DFT results

1. Ge₂PbS₃ [No. 14]: r2SCAN+rVV10 static relative permittivity 23.8